Calculations on Au2Ga2SeS3 (space group Cm, monoclinic) with DFT (PBEsol) yield a bulk modulus of 33 GPa.

Calculations on Pd2In (space group Fd-3m) with DFT (PBEsol) yield a bulk modulus of 137 GPa.

With hybrid DFT (HSE06), we obtain for HfRhPdSn (space group F-43m, cubic) a bulk modulus of 179 GPa.

Calculations on TaVCrRu (space group P4mm) with MACE-MPA-0 (machine-learned potential) yield a bulk modulus of 252 GPa.

Calculations on double perovskite barium zinc tungstate with DFT (PBEsol) yield a bulk modulus of 143 GPa.

With PET-OMat-S (machine-learned potential), we obtain for LaCoNiP2 (space group I-4m2) a bulk modulus of 109 GPa.

With PET-OMat-S (machine-learned potential), we obtain for LaIrSi (space group P4/nmm, tetragonal) a bulk modulus of 77 GPa.

Calculations on Ba2Zn4Al2SiGe (space group Amm2, orthorhombic) with hybrid DFT (HSE06) yield a bulk modulus of 54 GPa.